According to r²SCAN, ZnNbF₆ (space group Fm-3m) (-1.5% biaxial strain in the (001) plane) has a strain energy of 5.936 meV/atom and a mean in-plane stress (negative in compression) of -3.793 GPa.
According to GGA-PBEsol, Co₉ZnGa₂ (space group P4/mmm) (-3% biaxial strain in the (001) plane) (remark: doubtful) has a strain energy of 10.11 meV/atom.
According to rigid-ion Morse (force field), ordered Ge₀.₅Si₀.₅O₂ (space group P-42₁m) (+1.6% biaxial strain in the (100) plane) has a strain energy of 7.984 meV/atom and a mean in-plane stress (negative in compression) of 8.800 GPa.
At the rev-vdW-DF2 level, SiCl₃ (space group R-3) (+1.5% shear strain between [1-100] and [11-20]) shows a strain energy of 0.141 meV/atom and a shear stress of 0.110 GPa.